Simulation summary

tetragonal LaYPt4Si4 in P4mm, #99 was studied in PBEsol, where its enthalpy of formation equals -1.2 eV/atom.

Within rSCAN, IrO2 in Pa-3 (remark: doubtful: it includes the strain energy of another functional's geometry) is found to have an enthalpy of formation of -0.9 eV/atom. Measurements on IrO2 (P42/mnm) find a formation enthalpy of -250 kJ/mol.

Within LDA, trigonal PbGe7 in P3m1, #156 is found to have an enthalpy of formation of 0.1 eV/atom.

CSiO4 in Cmmm was studied in PBE, where its enthalpy of formation equals -0.9 eV/atom.

Within PET-OMat-S (machine-learned potential), monoclinic Fe3NiSb3As5 in Pm, #6 is found to have an enthalpy of formation of -0.1 eV/atom.

Within SevenNet-l3i5 (machine-learned potential), tetragonal Ca2TiNbO6 in P4/mmm, #123 is found to have an enthalpy of formation of -2.9 eV/atom.

cubic InN in F-43m, #216 was studied in PBE+SOC, where its enthalpy of formation equals 0.0 eV/atom. Experimentally, InN (P63mc) has a formation enthalpy of -4.8 kcal/mol (298 K).

orthorhombic Y3TaO7 in Cmcm, #63 was studied in PBEsol, where its enthalpy of formation equals -3.5 eV/atom.

post-perovskite CaRuO3 was studied in PBEsol, where its enthalpy of formation equals -1.9 eV/atom.

monoclinic Ag2CuIn3Sn2 in Pm, #6 was studied in PBEsol, where its enthalpy of formation equals 0.0 eV/atom.

Within PBE, tetragonal Fe5B2Si in I4/mcm, #140 is found to have an enthalpy of formation of -0.4 eV/atom.

Within PBEsol, RePC in Pmm2 (remark: doubtful: it includes the strain energy of another functional's geometry) is found to have an enthalpy of formation of 0.7 eV/atom.